Computed values

At the HISS level, Ga3Al2N4Sb (R3m, rhombohedral) shows a volume of 13.9 Å³ per atom.